Relaxed structures from a DFT study of Ru substituting for Co at the Σ5 (310)[001] symmetric tilt grain boundary in fluorite CoSi2

They can include metastable forms and reference structures, such as a clean host or a free molecule. Learned potentials proposed many of the starting structures, and made any amorphous part.

A slab (Co57RuSi116, net moment 0.9 μB), relaxed in r2SCAN with the first 30 atoms held:
174
Lattice="10.6311 0 0 0 8.4046 0 0 0 37.41" pbc="T T F"
Co 8.067 4.074 16.045
Si 1.344 8.139 16.164
Si 9.346 8.125 16.172
Si 1.404 2.187 16.713
Si 9.239 2.201 16.705
Co 5.44 6.574 16.734
Si 6.723 2.365 16.77
Si 3.931 2.54 16.78
Co 0.066 6.302 16.896
Co 10.599 3.744 17.556
Si 6.369 4.648 17.812
Co 4.032 4.795 17.834
Si 8.862 5.316 17.937
Co 2.718 0.79 18.036
Si 1.79 5.16 17.973
Si 3.649 7.077 18.015
Si 7.239 7.159 17.986
Co 8.003 0.861 18.071
Si 0.05 6.97 18.975
Si 9.291 2.719 19.149
Si 6.713 2.516 19.182
Si 1.285 2.681 19.154
Si 3.923 2.696 19.159
Co 5.461 6.512 19.225
Co 7.825 4.416 19.842
Si 6.624 0.042 19.986
Si 4.031 0.055 19.976
Si 9.226 0.244 19.969
Si 1.411 0.268 19.961
Co 2.617 4.339 19.97
Si 10.588 1.433 6.457
Si 3.853 5.822 6.737
Si 9.392 5.685 6.817
Si 1.22 5.743 6.868
Ru 5.326 4.082 7.538
Co 2.6 4.136 7.593
Co 8.022 4.067 7.571
Si 1.31 8.187 7.577
Si 3.989 8.169 7.624
Si 9.214 8.155 7.56
Si 6.661 8.246 7.677
Si 3.905 2.399 8.326
Si 6.702 2.33 8.38
Si 1.284 2.415 8.376
Si 9.327 2.41 8.395
Co 5.332 6.588 8.385
Co 10.598 6.638 8.558
Co 2.69 0.705 9.15
Si 6.759 4.973 9.218
Co 7.979 0.721 9.269
Si 1.308 4.917 9.29
Si 3.901 4.934 9.297
Si 9.309 4.89 9.259
Co 5.312 3.249 10.027
Co 0.006 3.213 10.092
Si 4.019 7.436 10.091
Si 6.638 7.438 10.11
Si 1.358 7.469 10.125
Si 9.289 7.479 10.166
Si 1.353 1.538 10.895
Si 4 1.564 10.898
Si 6.631 1.581 10.939
Si 9.316 1.553 10.949
Co 7.966 5.761 10.947
Co 2.68 5.786 10.958
Si 1.345 4.071 11.767
Si 4.005 4.063 11.768
Si 6.624 4.073 11.753
Si 9.295 4.059 11.758
Co 0.034 8.286 11.804
Co 5.314 8.288 11.783
Co 2.673 2.373 12.585
Co 7.955 2.398 12.617
Si 9.308 6.604 12.631
Si 1.348 6.596 12.65
Si 3.996 6.602 12.681
Si 6.653 6.608 12.655
Si 9.296 0.72 13.424
Co 10.618 4.894 13.422
Si 1.373 0.694 13.46
Si 4.011 0.729 13.483
Si 6.627 0.732 13.475
Co 5.315 4.892 13.484
Si 1.286 3.168 14.24
Si 9.321 3.194 14.277
Si 3.927 3.252 14.283
Si 6.687 3.259 14.305
Co 8.016 7.485 14.343
Co 2.679 7.458 14.378
Si 6.716 5.722 15.077
Si 9.319 5.745 15.108
Si 1.326 5.762 15.059
Co 10.624 1.397 15.155
Co 5.31 1.637 15.225
Si 3.967 5.669 15.229
Si 6.651 8.327 15.945
Co 2.464 4.045 15.956
Si 4.028 8.332 15.984
Co 5.304 1.787 20.725
Co 10.595 1.866 20.807
Si 1.343 6.003 20.831
Si 9.252 6.01 20.798
Si 3.96 5.982 20.881
Si 6.672 6.018 21.014
Si 9.229 3.545 21.624
Co 2.645 7.728 21.644
Si 1.321 3.53 21.663
Si 3.978 3.489 21.664
Si 6.601 3.497 21.659
Co 7.99 7.737 21.681
Si 1.309 1.005 22.491
Si 3.985 0.997 22.503
Si 6.614 0.993 22.511
Si 9.291 1.024 22.507
Co 10.588 5.203 22.469
Co 5.29 5.163 22.566
Co 2.651 2.676 23.328
Co 7.937 2.689 23.323
Si 1.319 6.869 23.339
Si 3.961 6.873 23.354
Si 6.623 6.886 23.379
Si 9.28 6.877 23.367
Co 5.293 0.154 24.202
Co 10.616 0.159 24.159
Si 3.959 4.334 24.221
Si 6.621 4.341 24.232
Si 1.303 4.362 24.171
Si 9.281 4.356 24.18
Si 1.31 1.842 24.989
Si 9.273 1.843 25.01
Si 3.982 1.856 25.027
Si 6.615 1.854 25.036
Co 7.934 6.031 25.048
Co 2.648 6.024 25.055
Si 1.357 7.762 25.808
Si 9.239 7.757 25.817
Co 5.294 3.547 25.937
Co 10.622 3.508 25.879
Si 3.973 7.719 25.892
Si 6.587 7.698 25.916
Co 2.644 1.032 26.689
Co 7.925 0.999 26.708
Si 1.308 5.205 26.722
Si 9.295 5.204 26.677
Si 3.902 5.182 26.777
Si 6.67 5.193 26.771
Co 10.626 6.971 27.404
Si 9.303 2.638 27.535
Si 1.285 2.66 27.563
Si 3.955 2.694 27.564
Si 6.65 2.716 27.612
Co 5.243 6.833 27.667
Si 1.266 0.21 28.345
Si 6.637 0.118 28.397
Si 3.932 0.201 28.386
Si 9.239 0.172 28.42
Co 8.12 4.362 28.449
Co 2.523 4.35 28.566
Si 9.393 6.151 29.03
Si 1.229 6.142 29.167
Co 5.304 1.801 29.27
Co 10.579 1.845 29.299
Si 6.543 5.894 29.251
Si 3.79 6.161 29.255
Si 4.199 3.628 29.944
Co 10.581 4.326 30.049
Co 2.516 7.827 30.05
Si 8.759 2.902 30.14
Co 7.922 7.539 30.076
Si 1.772 2.87 30.151
Co 6.561 3.639 30.224
Si 6.991 1.157 30.643
Si 3.637 1.24 30.692
Si 8.254 5.231 30.915

A slab (Co57RuSi116, net moment 1.1 μB), relaxed in r2SCAN with the first 30 atoms held:
174
Lattice="10.6311 0 0 0 8.4046 0 0 0 37.41" pbc="T T F"
Co 8.067 4.074 16.045
Si 1.344 8.139 16.164
Si 9.346 8.125 16.172
Si 1.404 2.187 16.713
Si 9.239 2.201 16.705
Co 5.44 6.574 16.734
Si 6.723 2.365 16.77
Si 3.931 2.54 16.78
Co 0.066 6.302 16.896
Co 10.599 3.744 17.556
Si 6.369 4.648 17.812
Co 4.032 4.795 17.834
Si 8.862 5.316 17.937
Co 2.718 0.79 18.036
Si 1.79 5.16 17.973
Si 3.649 7.077 18.015
Si 7.239 7.159 17.986
Co 8.003 0.861 18.071
Si 0.05 6.97 18.975
Si 9.291 2.719 19.149
Si 6.713 2.516 19.182
Si 1.285 2.681 19.154
Si 3.923 2.696 19.159
Co 5.461 6.512 19.225
Co 7.825 4.416 19.842
Si 6.624 0.042 19.986
Si 4.031 0.055 19.976
Si 9.226 0.244 19.969
Si 1.411 0.268 19.961
Co 2.617 4.339 19.97
Si 10.622 1.453 6.503
Co 5.286 1.533 6.809
Si 9.371 5.75 6.824
Si 1.227 5.725 6.863
Si 3.934 5.681 6.883
Co 2.614 4.083 7.545
Co 7.977 4.1 7.561
Si 1.391 8.199 7.587
Si 9.22 8.179 7.566
Si 3.964 8.306 7.597
Si 6.633 8.349 7.654
Co 5.322 6.604 8.298
Si 1.3 2.383 8.418
Si 3.967 2.435 8.4
Si 6.642 2.421 8.401
Si 9.283 2.43 8.398
Co 0 6.636 8.54
Si 3.978 4.898 9.248
Si 6.645 4.932 9.205
Si 9.268 4.924 9.246
Co 2.662 0.712 9.266
Co 7.988 0.727 9.274
Si 1.341 4.91 9.27
Co 5.308 3.253 10.104
Co 10.616 3.251 10.077
Si 4.024 7.426 10.056
Si 6.632 7.428 10.064
Si 1.348 7.46 10.143
Si 9.289 7.467 10.153
Si 1.318 1.562 10.931
Si 3.993 1.557 10.922
Si 6.642 1.575 10.928
Si 9.313 1.562 10.945
Co 2.695 5.77 10.935
Co 7.941 5.765 10.936
Si 1.345 4.071 11.759
Si 3.99 4.078 11.795
Si 6.628 4.087 11.775
Si 9.277 4.071 11.752
Co 0.015 8.284 11.821
Co 5.321 8.269 11.762
Co 2.665 2.381 12.606
Co 7.961 2.401 12.62
Si 1.354 6.593 12.634
Si 9.294 6.599 12.62
Si 3.992 6.599 12.668
Si 6.652 6.604 12.656
Si 9.287 0.722 13.434
Co 10.615 4.896 13.412
Si 1.37 0.692 13.461
Si 4.013 0.725 13.472
Si 6.625 0.729 13.463
Co 5.31 4.905 13.506
Si 1.278 3.176 14.248
Si 9.322 3.198 14.279
Si 3.928 3.255 14.292
Si 6.683 3.259 14.304
Co 8.011 7.484 14.347
Co 2.678 7.458 14.372
Si 6.72 5.722 15.085
Si 9.32 5.747 15.105
Si 1.323 5.762 15.054
Co 10.624 1.396 15.156
Co 5.31 1.634 15.222
Si 3.96 5.67 15.24
Si 6.65 8.329 15.946
Co 2.46 4.046 15.96
Si 4.025 8.332 15.982
Co 5.304 1.787 20.725
Co 10.595 1.866 20.808
Si 1.342 6.003 20.832
Si 9.252 6.011 20.797
Si 3.961 5.981 20.881
Si 6.672 6.018 21.014
Si 9.228 3.545 21.624
Co 2.646 7.727 21.643
Si 1.321 3.53 21.664
Si 3.979 3.489 21.664
Si 6.601 3.498 21.659
Co 7.99 7.737 21.682
Si 1.309 1.004 22.49
Si 3.985 0.997 22.503
Si 6.615 0.993 22.51
Si 9.29 1.025 22.507
Co 10.586 5.203 22.47
Co 5.291 5.162 22.567
Co 2.651 2.676 23.328
Co 7.936 2.689 23.323
Si 1.318 6.87 23.337
Si 3.962 6.875 23.353
Si 6.624 6.886 23.381
Si 9.278 6.876 23.369
Co 5.296 0.156 24.2
Co 10.613 0.159 24.159
Si 3.96 4.334 24.221
Si 6.621 4.342 24.235
Si 1.301 4.361 24.17
Si 9.281 4.356 24.182
Si 1.308 1.842 24.988
Si 9.269 1.841 25.014
Si 3.986 1.859 25.024
Si 6.613 1.856 25.04
Co 2.648 6.022 25.049
Co 7.932 6.032 25.051
Si 1.363 7.764 25.801
Si 9.234 7.759 25.82
Co 10.622 3.503 25.881
Co 5.295 3.553 25.942
Si 3.972 7.721 25.886
Si 6.587 7.702 25.924
Co 2.649 1.036 26.685
Co 7.92 1.004 26.718
Si 1.313 5.196 26.716
Si 9.292 5.197 26.676
Si 3.899 5.184 26.777
Si 6.669 5.202 26.783
Co 0.003 6.961 27.392
Si 9.306 2.638 27.543
Si 1.285 2.658 27.562
Si 3.948 2.702 27.561
Si 6.647 2.716 27.618
Co 5.233 6.84 27.658
Si 1.268 0.201 28.324
Si 6.62 0.126 28.413
Si 3.936 0.209 28.388
Si 9.259 0.161 28.391
Co 8.119 4.361 28.453
Co 2.52 4.345 28.575
Si 9.44 6.121 29.022
Si 1.244 6.141 29.157
Co 5.284 1.825 29.273
Co 10.591 1.825 29.297
Si 6.538 5.913 29.268
Si 3.791 6.172 29.251
Si 4.201 3.65 29.948
Co 2.511 7.838 30.035
Si 8.785 2.899 30.146
Co 10.622 4.303 30.057
Si 1.79 2.849 30.152
Co 6.566 3.687 30.24
Ru 7.957 7.583 30.199
Si 3.627 1.244 30.699
Si 6.957 1.303 30.665
Si 8.349 5.165 30.921

A slab (Co57RuSi116, net moment 2.6 μB), relaxed in r2SCAN with the first 30 atoms held:
174
Lattice="10.6311 0 0 0 8.4046 0 0 0 37.41" pbc="T T F"
Co 8.067 4.074 16.045
Si 1.344 8.139 16.164
Si 9.346 8.125 16.172
Si 1.404 2.187 16.713
Si 9.239 2.201 16.705
Co 5.44 6.574 16.734
Si 6.723 2.365 16.77
Si 3.931 2.54 16.78
Co 0.066 6.302 16.896
Co 10.599 3.744 17.556
Si 6.369 4.648 17.812
Co 4.032 4.795 17.834
Si 8.862 5.316 17.937
Co 2.718 0.79 18.036
Si 1.79 5.16 17.973
Si 3.649 7.077 18.015
Si 7.239 7.159 17.986
Co 8.003 0.861 18.071
Si 0.05 6.97 18.975
Si 9.291 2.719 19.149
Si 6.713 2.516 19.182
Si 1.285 2.681 19.154
Si 3.923 2.696 19.159
Co 5.461 6.512 19.225
Co 7.825 4.416 19.842
Si 6.624 0.042 19.986
Si 4.031 0.055 19.976
Si 9.226 0.244 19.969
Si 1.411 0.268 19.961
Co 2.617 4.339 19.97
Si 10.623 1.451 6.503
Co 5.286 1.533 6.808
Si 9.37 5.75 6.824
Si 1.226 5.724 6.863
Si 3.936 5.68 6.882
Co 2.613 4.083 7.545
Co 7.977 4.1 7.561
Si 1.392 8.197 7.587
Si 9.219 8.179 7.566
Si 3.965 8.306 7.597
Si 6.633 8.349 7.654
Co 5.323 6.604 8.299
Si 1.3 2.383 8.418
Si 3.968 2.435 8.399
Si 6.642 2.421 8.401
Si 9.283 2.43 8.398
Co -0.001 6.637 8.54
Si 3.978 4.898 9.248
Si 6.645 4.932 9.205
Si 9.268 4.924 9.246
Co 2.662 0.712 9.265
Co 7.988 0.727 9.275
Si 1.341 4.91 9.271
Co 5.307 3.253 10.104
Co 10.616 3.251 10.077
Si 4.024 7.426 10.056
Si 6.633 7.428 10.064
Si 1.348 7.46 10.143
Si 9.289 7.467 10.153
Si 1.318 1.562 10.93
Si 3.993 1.557 10.922
Si 6.641 1.575 10.928
Si 9.313 1.562 10.945
Co 2.695 5.77 10.935
Co 7.941 5.765 10.936
Si 1.345 4.071 11.759
Si 3.99 4.078 11.795
Si 6.628 4.087 11.775
Si 9.277 4.07 11.752
Co 0.015 8.284 11.82
Co 5.321 8.269 11.762
Co 2.665 2.381 12.606
Co 7.961 2.402 12.62
Si 1.354 6.593 12.634
Si 9.294 6.599 12.62
Si 3.992 6.599 12.668
Si 6.652 6.604 12.656
Si 9.287 0.722 13.433
Co 10.615 4.896 13.412
Si 1.37 0.692 13.461
Si 4.013 0.725 13.472
Si 6.625 0.729 13.463
Co 5.31 4.905 13.506
Si 1.278 3.176 14.248
Si 9.322 3.198 14.279
Si 3.928 3.255 14.291
Si 6.683 3.259 14.304
Co 8.011 7.484 14.347
Co 2.678 7.458 14.372
Si 6.72 5.722 15.085
Si 9.32 5.747 15.105
Si 1.323 5.762 15.054
Co 10.624 1.396 15.155
Co 5.31 1.634 15.222
Si 3.96 5.67 15.24
Si 6.65 8.329 15.946
Co 2.46 4.046 15.96
Si 4.025 8.332 15.982
Co 5.304 1.787 20.725
Co 10.595 1.866 20.808
Si 1.342 6.003 20.832
Si 9.252 6.011 20.797
Si 3.961 5.981 20.881
Si 6.672 6.018 21.014
Si 9.227 3.545 21.624
Co 2.646 7.727 21.643
Si 1.321 3.531 21.664
Si 3.978 3.489 21.664
Si 6.601 3.498 21.659
Co 7.99 7.737 21.682
Si 1.309 1.004 22.49
Si 3.985 0.997 22.503
Si 6.614 0.993 22.51
Si 9.29 1.025 22.507
Co 10.586 5.203 22.47
Co 5.29 5.162 22.567
Co 2.65 2.676 23.328
Co 7.936 2.689 23.323
Si 1.317 6.87 23.337
Si 3.962 6.874 23.354
Si 6.623 6.886 23.381
Si 9.278 6.876 23.369
Co 5.295 0.156 24.2
Co 10.614 0.159 24.158
Si 3.96 4.335 24.221
Si 6.621 4.342 24.235
Si 1.3 4.361 24.17
Si 9.28 4.356 24.182
Si 1.308 1.842 24.989
Si 9.269 1.842 25.014
Si 3.986 1.859 25.024
Si 6.613 1.856 25.039
Co 2.646 6.022 25.049
Co 7.931 6.032 25.051
Si 1.363 7.765 25.8
Si 9.234 7.759 25.82
Co 10.621 3.504 25.882
Co 5.294 3.552 25.942
Si 3.971 7.721 25.886
Si 6.587 7.702 25.923
Co 2.65 1.037 26.686
Co 7.921 1.004 26.717
Si 1.313 5.195 26.718
Si 9.29 5.197 26.677
Si 3.898 5.184 26.777
Si 6.668 5.202 26.783
Co 0.003 6.962 27.39
Si 9.303 2.639 27.545
Si 1.284 2.658 27.561
Si 3.951 2.701 27.564
Si 6.65 2.715 27.616
Co 5.232 6.839 27.656
Si 1.266 0.202 28.32
Si 6.62 0.122 28.411
Si 3.939 0.213 28.39
Si 9.257 0.16 28.391
Co 8.117 4.363 28.456
Co 2.52 4.343 28.579
Si 9.446 6.117 29.021
Si 1.242 6.141 29.158
Si 3.788 6.175 29.247
Co 5.296 1.825 29.277
Co 10.589 1.827 29.294
Si 6.532 5.912 29.27
Si 4.199 3.645 29.948
Co 2.508 7.842 30.031
Co 0.002 4.302 30.061
Si 1.793 2.837 30.151
Si 8.791 2.909 30.161
Co 6.56 3.693 30.244
Ru 7.955 7.575 30.197
Si 3.639 1.235 30.707
Si 6.972 1.298 30.658
Si 8.364 5.16 30.924
